Computed values

We ran DFT-HSE06 on V₄SiTe₄S₄ [F4̄3m] and found that its calculated least direct gap is 0.89 eV.

We ran r2SCAN+rVV10 on SrSeO₃ [P2₁/c] and found that its calculated least direct gap is 4.86 eV.

We ran DFT-HSE06 on radium americium rhenium oxide (Ra₂AmReO₆) [Fm3̄m] and found that its calculated least direct gap is 0.74 eV.

When radium zirconium nitride (RaZrN₂) [P4/nmm] is calculated with DFT-HSE06, the calculated least direct gap is 2.03 eV, the calculated band gap with spin-orbit coupling is 1.85 eV and the calculated least direct gap with spin-orbit coupling is 1.90 eV.

When the Sc-Nb-Pd-Sn compound ScNbPd₂Sn₂ [Pmn2₁] is calculated with DFT-HSE06, the calculated least direct gap is 0.72 eV, the calculated band gap with spin-orbit coupling is 0.56 eV and the calculated least direct gap with spin-orbit coupling is 0.69 eV.

We ran DFT-HSE06 on Li₂Ni(PO₄)₂ [Cm] and found that its calculated least direct gap is 0.83 eV.

When Na₂H₂P₂O₆·6H₂O [C2/c] is calculated with r2SCAN+rVV10, the calculated least direct gap is 5.73 eV.

When rubidium thallium gallium fluoride (RbTl₂Ga₃F₁₂) [R3̄m] is calculated with DFT-HSE06, the calculated least direct gap is 6.47 eV, the calculated band gap with spin-orbit coupling is 6.24 eV and the calculated least direct gap with spin-orbit coupling is 6.36 eV.

When rubidium sodium iron iodide (RbNaFe₂I₈) [P3̄] is calculated with DFT-HSE06, the calculated least direct gap is 2.36 eV and the calculated band gap with spin-orbit coupling is 2.15 eV.

We ran DFT-HSE06 on Cs2RbMgF6 [Fm-3m] and found that its calculated least direct gap is 0.71 eV.

We ran DFT-HSE06 on cesium rubidium chromium chloride (Cs₂RbCr₂Cl₇) [I4/mmm] and found that its calculated least direct gap is 1.12 eV.

When C6H4Ag2N4 [P21/c] is calculated with DFT-HSE06, the calculated least direct gap is 3.43 eV and the calculated band gap with spin-orbit coupling is 3.40 eV.